Computed values

| compound | space group | system | functional | remark | result |
|---|---|---|---|---|---|
| YZrNi4Al2 | P-6m2 | - | DFT-PBEsol | - | average volume per atom 15.1 A^3/atom |
| ordered Cd0.25Mg0.75Te | #25 | - | SG4 | without LO-TO splitting | top zone-centre optical mode 273 cm-1 |
| MgZnCd2Te4 | Pm | - | LDA+U | doubtful | relative permittivity ε_r (electronic contribution, averaged over directions) 7.850; long-wavelength index of refraction (isotropic average) 2.802 |
| TaNi6Sb | #65 | on the lattice of Ni6BiSb | PBEsol+SOC | - | N(E) within ~0.2 eV of E_F 0.604 states/eV per atom |
| ordered VSe0.75S1.25 | #8 | - | r²SCAN+D3(BJ) | - | N(E) within ~0.4 eV of E_F 0.486 states/eV per atom; spin polarization near the Fermi level 65.00 %; highest Γ-point phonon frequency of the simulation cell 402.7 cm-1; largest local magnetic moment (spin contribution) 1.194 μB; excess enthalpy over a mechanical mixture of R-3m VSe2 and R-3m VS2 -4.209 meV atom⁻¹ |
| wurtzite aluminum nitride | - | -1% uniaxial strain along [0001] | DFT-PBEsol | - | E_strained − E_unstrained 0.993 meV atom⁻¹; σ_uniaxial (tensile > 0) -3.009 GPa |
| PbGeTe4 | #97 | +0.5% biaxial strain in the (001) plane | MACE-MPA-0 (machine-learned potential) | - | E_strained − E_unstrained 0.328 meV atom⁻¹; mean in-plane stress (negative in compression) 0.335 GPa |
| NiIrNb6 | #200 | - | DFT-HSE06 | - | average volume per atom 16.5 A^3/atom |
| ordered In0.6Al0.4As | #160 | - | DFT-r2SCAN | - | average volume per atom 26.2 A^3/atom |
| yttrium fluoroselenide (YSeF) | #186 | - | DFT-PBEsol | without LO-TO splitting | top zone-centre optical mode 297 cm-1 |
| AlTi3C | #221 | - | DFT-r2SCAN | - | average volume per atom 14.5 A^3/atom |
| TlSe-type In0.5Ga0.5Te | - | - | DFT-PBEsol | without LO-TO splitting | top zone-centre optical mode 218 cm-1 |
| Al4PAs3 | P-4m2 | +3% biaxial strain in the (001) plane | DFT (LDA) | - | theoretical E_g 1.11 eV |
| PbAlRe | #107 | - | WC | - | average volume per atom 17.6 A^3/atom |
| AuAgPt2 | #10 | +2% biaxial strain in the (001) plane | EAM (force field) | - | E_strained − E_unstrained 9.290 meV atom⁻¹; mean in-plane stress (negative in compression) 4.508 GPa |
| VNb3Ta2AsP5 | #8 | - | vdW-DF3-opt2 | - | N(E) within ~0.4 eV of E_F 0.303 states/eV per atom |